r²SCAN gives a neutral In vacancy (site 3 of 3) in In3Ga2AlP6 in Pm (24-atom cell) a max. atomic spin moment m$_s$ of 0.196 Bohr magnetons. r²SCAN predicts that a rhenium substitutional on nickel in 2H-barium nickel trioxide (sublattice concentration 1/6) has a total magnetic moment per cell of 3 Bohr magnetons and a max. atomic spin moment m$_s$ of 1.172 Bohr magnetons. r²SCAN predicts that a zinc substitutional on nickel in NiCuGa$_4$ in #69 (sublattice concentration 1/4) has an average of the 10 shortest interatomic distances from the doping site of 2.604 Å and an atomic volume change ΔΩ/Ω$_0$ of 2.306 %. PET-OMat-S (machine-learned potential) predicts that the (100) face of BaSrCdPBi in #36 (t$_{film}$ = 9.2 Å) has a surface energy per unit area of 0.52 J/m^2. GGA-PBEsol predicts that ScAg$_8$ in #139 has a density of states within about 0.4 eV of the Fermi energy of 0.486 states/eV per atom. MS-PBEl predicts that the (100) face of BaIr$_2$As$_2$ in #139 (t$_{film}$ = 8.1 Å) has a density of states within about 0.2 eV of the Fermi energy of 0.323 states/eV per atom. r²SCAN predicts that Y6Pd3In22Sn2 in P2 (middle pair) has a density of states within about 0.4 eV of the Fermi energy of 0.373 states/eV per atom and an E(pair) − E(isolated defects) of 0.262 eV. GGA-PBEsol predicts that La$_4$Cu$_3$Bi$_8$ in #115 has a density of states within about 0.4 eV of the Fermi energy of 0.411 states/eV per atom.